Calculations on one impact of a neutral 25 eV Kr atom on uncovered (-111) face of HfO2 in the monoclinic phase (normal incidence, aimed 0.1 Å from the highest Hf atom, on a line passing 1.69 Å from O at the top and 0.10 Å from Hf 0.9 Å below the top, slab at 0 K, at the moment of greatest force on the projectile) with r2SCAN molecular dynamics (remark: the total energy wasn't well conserved; one trajectory, not a mean) yield a kinetic energy of the projectile of 3.04 eV. With r2SCAN molecular dynamics, we obtain for one impact of a neutral 25 eV Ar atom on reconstructed β-Si3N4(0001) without any termination (perpendicular impact on a slab at 0 K, lateral offsets of 1.78 Å from N lying 0.8 Å below the uppermost host atom and 0.46 Å from Si lying 1.9 Å below it, depth negative above that atom) (remark: one trajectory, not a mean) a kinetic energy (KE) of the bombarding particle after 42.3 fs of 2.42 eV, a kinetic energy (KE) of the bombarding particle after 58.6 fs of 3.18 eV, a kinetic energy (KE) of the bombarding particle after 74.4 fs of 3.32 eV, a kinetic energy (KE) of the bombarding particle after 89.1 fs of 3.92 eV, a kinetic energy (KE) of the bombarding particle after 117 fs of 4.26 eV and a kinetic energy (KE) of the bombarding particle after 130.8 fs of 4.26 eV. With r2SCAN molecular dynamics, we obtain for one impact of a neutral 25 eV Ar atom on hydroxylated α-cristobalite SiO2(101) with 4.9 nm⁻² single (≡Si–OH) silanols (incident along the normal, aimed at a point 0.1 Å from the highest Si atom, on a line that passes 0.87 Å from O at the top and 1.68 Å from H 0.1 Å above the top, slab at 0 K, depths below the host's highest atom, negative above it) (remark: the total energy wasn't well conserved; one trajectory, not a mean) a kinetic energy (KE) of the bombarding particle after 60.8 fs of 1.65 eV, a kinetic energy (KE) of the bombarding particle after 100.4 fs of 2.23 eV, a kinetic energy (KE) of the bombarding particle after 139.4 fs of 2.21 eV, a kinetic energy (KE) of the bombarding particle after 178.4 fs of 2.23 eV and a kinetic energy (KE) of the bombarding particle after 217 fs of 2.26 eV.